Q: What does r2SCAN meta-GGA give for ReBiO4 (space group Cmcm)?
A: The wavelength of the reflectance dip is 480 nm and the dip reflectance is 17 %.

Q: What does r2SCAN meta-GGA give for Cm2SiO4(CO3) (space group P-1)?
A: The size of the spin moment μS per curium atom with spin-orbit interaction included is 6.29 μ_B.

Q: What does r2SCAN meta-GGA give for CmCoH6 (space group R-3m)?
A: The total moment μ_tot is 7 μB per formula unit and the magnetisation μ0M is 1.32 T.

Task: estimate the r2SCAN+U result for Co2CuF9 (space group C2).
Answer: band gap pressure coefficient 18.8 meV/GPa, computed slope of Eg versus the natural logarithm of volume -1.93 eV, logarithmic volume derivative of the magnetic moment 0.09 and bulk modulus 103 GPa